Simulation summary

formula  space group  case  theory  remark  result
the gas-phase oxidative addition Rh(MeCp) + CH3CH2I → Rh(C2H5)(MeCp)I  -  -  ωB97M-V//ωB97X-D3(BJ)  this method missed its lab check on activation energies; backside and radical paths weren't searched  activation enthalpy ΔH‡ at 298 K for the triplet pathway from isolated reactants -45.7 kJ mol⁻¹
an adlayer of atomic P on Al/Cu-terminated η2-CuAl(001) (axes b < c < a)  -  1.23 nm² cell  optB88-vdW//rev-vdW-DF2  not checked against measurements; the surface itself rearranges  integral formation energy per adsorbate at 6.5 nm⁻², PH3(g)/H2(g) references -0.88 eV
AbbA BccB-stacked parallel GaSe bilayer  -  at 8 GPa vertical pressure, sites listed from the bottom up, capitals for anions  rev-vdW-DF2  not checked against measurements  ΔV (top vacuum − bottom vacuum) -60.7 mV; wavenumber of the rigid-layer shear mode 32.0 cm^-1; interlayer breathing frequency ωLB in the rigid-layer model 56.6 cm^-1; average electrostatic potential at the top-layer atoms relative to the bottom-layer atoms -62.7 mV
CMo2  Pbcn, #60  one O atom captured by the Mo monovacancy, O with 5 Mo and 2 C neighbors  r2SCAN+rVV10 on rescaled r2SCAN geometries  not checked against measurements; the lowest interstitial has a host atom off its site, which may take a high barrier to reach; in the undisturbed crystal it would dissolve less, bind to vacancies more strongly and perhaps move faster; a lower form may have been missed  ZPE-uncorrected E_bind(O_i–vacancy) with attraction taken as positive 1.21 eV; O–vacancy binding energy (relative to interstitial O, positive for attraction, with r2SCAN ZPE correction) 1.24 eV
the reaction CH2CH* → CH2C* + H* on Al-terminated Ni2Al3(10-11)  -  -  r2SCAN+rVV10//rev-vdW-DF2  not checked against measurements  energy of reaction with all species adsorbed separately -0.28 eV
gaseous Cr(C2Me2)(CO)4  -  name: (2-butyne)tetracarbonylchromium  binary-encounter-Bethe (BEB) theory on G0W0 levels//ωB97X-D3(BJ)  not checked against measurements  maximum total ionisation cross section by electron impact 26.5 Å²; incident electron energy at maximum ionization cross section 86 eV
GaInO4Zn  P2/m, #10  lithium substituting for zinc complexed with tungsten substituting for indium, Ga and Zn ordered in rows, charge +1, spin 1/2, on the In site with 6 O at a mean 2.19 Å, about C1 symmetry, nucleus: W with 6 O at 1.85 to 2.08 Å, part of the defect and with the most spin  HSE06  transition-metal guests' couplings missed their lab check; sensitive to the k-mesh; much of the isotropic part may be the PAW potential's error; the PAW potential made test molecules' isotropic parts too large; the orbital term is left out, and may be large; the isotropic part lacks core polarization; in a test radical the isotropic part was over 25% off the all-electron value  ¹⁸³W isotropic hyperfine coupling constant -90.0 MHz
Ir  Fm-3m, #225  F randomly substituted for Ir, concentration of 2.9 per 100 host sites  PBEsol  many defects may have changed form on relaxing; not fully relaxed  RMS atomic displacement from lattice sites 0.10 Å; largest eigenvalue of the strain tensor relative to the volume-matched perfect crystal, in any cell, accurate to within 2 points 0.1 %
Ge(100)-(2×1), with one H on each dimer atom  -  loss peak (mostly the Ge-H stretch of GeH bonded to three Ge) in the infrared difference spectrum (after less before, reacting groups only, field normal to the surface, 20 cm-1 line width) of the step Ge-H* + Hf(NEtMe)4 → Ge-NEtMe* + HfH(NEtMe)3, 1.3 nm² cell  r2SCAN+rVV10  the product may have lower forms  vibrational frequency in the harmonic approximation 2057 cm^-1
short-circuited TiN(111)/wz-Al0.67Sc0.33N(0001)/TiN(111) heterostructure with each electrode terminated by its Ti plane  -  8 cation planes thick, ordered alloy with zigzag chains of the rarer cation, rock-salt TiN strained to fit the film, abrupt single-domain model, polarized from bottom to top, with one added N atom in the layer of cation plane 7 from the bottom, one per 55 Å², neutral cell  LDA on r2SCAN+rVV10 geometries  not checked against measurements; the electrode is strained by up to 5.6%; the defect may be spread over several sites  incorporation energy of the added N relative to N2 at 0 K, uncorrected 1.45 eV
5-fold site of α-AlF3(01-12)  -  ligand transfer F* + SiCl3(CH3) → Cl* + SiFCl2(CH3), which hands Cl to a top Al atom (originally bonded to 5 F), in-plane supercell area: 1.92 nm2  HSE06-D3(BJ)//r2SCAN+rVV10  not checked against measurements; the ligand ends on another atom  ΔE_rxn from the most strongly bound state found to the separated products 1.29 eV
LuAlSi  Cmcm  averaged over orientations, single crystal with fully diffuse surfaces  RPBE + a Boltzmann size-effect model  not checked against measurements; its bulk resistivity comes from a calculation that missed its lab check  295 K resistivity of a square nanowire, 5 nm × 5 nm cross-section 62.9 uOhm cm; 295 K resistivity of a square nanowire, 10 nm × 10 nm cross-section 40.6 uOhm cm; 295 K resistivity of a square nanowire, 20 nm × 20 nm cross-section 29.2 uOhm cm; 295 K resistivity of a square nanowire, 50 nm × 50 nm cross-section 22.5 uOhm cm
p(2×2)-O/Pt(111) (0.25 ML, fcc hollow)  -  C atom (in C5H4N; bonded to H, N and C) of reacted pyridine (split into C5H4N (on O and Pt) and H (on Pt)), surface coverage 0.94 nm⁻²  RPBE ΔSCF on r2SCAN+rVV10 geometries  not checked against measurements; other products may be lower  core-level C 1s binding-energy shift (relative to C bonded to H, N and C in gaseous pyridine, after adding the adsorbate-free surface's work function) -1.04 eV
pristine RuO2(110)  -  ordered monolayer of the thiol C8H18S (R-SH → RS* + H*, R = octyl, H* on a surface anion), surface density 5.1 molecules per nm², 2 in each cell  optB88-vdW on rev-vdW-DF2 geometries  not checked against measurements; r2SCAN+rVV10's magnetism here may be an artefact; noisy by about 0.05 eV  work function Φ of the uncoated substrate 5.75 eV
the gas-phase protolysis Ti(N(CH3)2)2Cl2 + N2H4 → Ti(N(CH3)2)2(NH2NH)Cl + HCl  -  -  ωB97X-D3(BJ)  -  reaction entropy ΔSr (298 K, 1 bar) -28.1 J/(mol K); ΔZPE of reaction -13.7 kJ mol⁻¹
amorphous multicomponent oxide with In, Ga and Zn cations in a mole ratio of 1:3:6  -  O atom (bonded to 1 Ga and 3 Zn at 1.90 to 2.22 Å), quenched structure 7, no defects  HSE06 on r2SCAN geometries  such values missed their lab check; a learned potential made the glass  C_Q(¹⁷O) -3.22 MHz